DFT results

crystal; space group; system; method; conduction band minimum below the vacuum level [eV]
AgF2Li; No. 31; (100) facet, film thickness 9.4 Å; PBE; 4.80
CaSiGe; R3m; (11-20) surface, 9.7 Å film; LDA; 3.40
Al2BN3; No. 36; (100) facet, film thickness 4.5 Å; PBE0@PBE; 2.14
MgN2Sn; No. 156; (11-20) facet, film thickness 5.2 Å; vdW-DF2; 5.00